Computed values

Compound & Space group & Theory & Result \\
\hline
Na$_{2}$LiFe$_{3}$O$_{6}$ & C2/m & LAK & net magnetic moment μ 1.25 Bohr magnetons per atom \\
Ag$_{2}$RbPS$_{4}$ & I-42m & PET-OMat-S (machine-learned potential) & heat of formation -0.48 eV/atom \\